## VSb2F8 (C2/c)
r2SCAN+U results
distance between the nearest antimony and fluorine atoms: 1.89 Å
distance between the nearest vanadium and fluorine atoms: 2.07 Å

## Li2FeCrO4 (P-1)
r2SCAN+U results
distance between the nearest chromium and oxygen atoms: 1.99 Å
distance between the nearest iron and oxygen atoms: 2.02 Å
distance between the nearest lithium and oxygen atoms: 2.10 Å